First-principles data

* SrIn2Bi2 (P63/mmc): r2SCAN+rVV10 mass per unit volume 6.87 g cm⁻³, energy relative to competing phases -15 meV atom⁻¹, cohesive energy of the solid 2.94 eV atom⁻¹, density of states at the Fermi level 0.03 per eV per atom
* CuAu-I-type GaSb0.5As0.5: r2SCAN+rVV10 volume 25.4 A^3/atom
* YBiTe3(01-18) surface (R3m): r2SCAN+rVV10 surface formation energy 0.48 J/m2
* D023 ZrAl3 (I4/mmm), (114) surface: r2SCAN surface formation energy 1.50 J/m2
* YCoB5O10 (P2_1/c): r2SCAN+U bulk modulus 163 GPa
* Li4AlZrSi2O8(PO4) (Cc): r2SCAN magnetic moment 0.00 μB per atom
* La3ZrO(111) surface (Pm-3m): PBEsol surface formation energy 1.12 J/m2
* La4Si3 (I-43d): r2SCAN+rVV10 elongation of the Wulff polyhedron 1, Wulff shape flatness 1, ⟨γ⟩_Wulff 1.15 J/m2, formation energy at a particle size of 5 nm -0.512 eV atom⁻¹, degree of sphericity of the equilibrium crystal habit 0.98, proportion of the equilibrium crystal habit covered by {100} faces 20.9 %
* orthorhombic La2CoO4, ion: O, by: vacancy, directions: 3: a search for hops corrected in HSE06 (with a learned potential, which alone relaxed some or all structures) (remark: here with no correction for the supercell's size) O vacancy migration barrier for 3D diffusion (HSE06) 1.22 eV
* Ba3In2Sn3 (Cmcm): r2SCAN+rVV10 mass per unit volume 6.04 g cm⁻³, energy relative to competing phases 37 meV atom⁻¹, cohesive energy of the solid 3.52 eV atom⁻¹, density of states at the Fermi level 0.24 per eV per atom
* Tl3TaTe4 (I-43m): r2SCAN magnetic moment 0.00 μB per atom
* La3IrCu5 (P-6m2): r2SCAN bulk modulus 79 GPa